{"compound": "TiLi2Rb3F9", "space_group": "P-3m1", "method": "DFT-r2SCAN", "avg. Bader charge (Rb) [e]": 0.91, "avg. Bader charge (Li) [e]": 0.92, "avg. Bader charge (Ti) [e]": 2.52, "avg. Bader charge (F) [e]": -0.79}
{"compound": "Rb3NaC2O6", "space_group": "P-3m1", "method": "DFT-r2SCAN", "ΔE_f [eV/atom]": -1.87}